Simulation summary

Within r²SCAN+rVV10, La3InC (space group Pm-3m) is found to have a volume of 28.6 Å³ per atom.

LiSrYS3 (space group Pnma) was studied in DFT-r2SCAN, where its net moment equals 0.00 μB per atom.

Within r²SCAN, without spin-orbit coupling, over all directions, Mg4ZnO5 (space group I4/m) is found to have a mean electron mass of 0.36 electron masses.

Within DFT-r2SCAN, rock-salt YTe (100) (space group Fm-3m) is found to have a surface energy of 0.30 J/m².